Computed values

1. Ta2V3Si [P63/mmc]: DFT-r2SCAN free-carrier plasma frequency 3.44 eV, √⟨v_F²⟩ 2.75 ×10⁵ m/s, product of resistivity and mean free path 12.5 ×10⁻¹⁶ Ω m², ωp,min 3.11 eV, maximum plasma energy ħω_p 4.02 eV, product of bulk resistivity and mean free path (ρ0λ) along the optimal axis 9.38 ×10⁻¹⁶ Ω m²
2. Pd6Ba3Sb2As [P-3m1]: r2SCAN+rVV10 free-carrier plasma frequency 2.24 eV, √⟨v_F²⟩ 3.15 ×10⁵ m/s, product of resistivity and mean free path 32.4 ×10⁻¹⁶ Ω m², ωp,min 1.71 eV, maximum plasma energy ħω_p 2.46 eV, product of bulk resistivity and mean free path (ρ0λ) along the optimal axis 27.6 ×10⁻¹⁶ Ω m²
3. Bi2Ba6NS [Fm-3m]: r2SCAN+rVV10 free-carrier plasma frequency 2.35 eV, √⟨v_F²⟩ 4.10 ×10⁵ m/s, product of resistivity and mean free path 37.9 ×10⁻¹⁶ Ω m²
4. ordered YPt2Sn0.5Ge1.5 [P-4m2]: DFT-r2SCAN free-carrier plasma frequency 4.64 eV, √⟨v_F²⟩ 4.98 ×10⁵ m/s, product of resistivity and mean free path 12.3 ×10⁻¹⁶ Ω m², ωp,min 4.53 eV, maximum plasma energy ħω_p 4.70 eV, product of bulk resistivity and mean free path (ρ0λ) along the optimal axis 11.2 ×10⁻¹⁶ Ω m²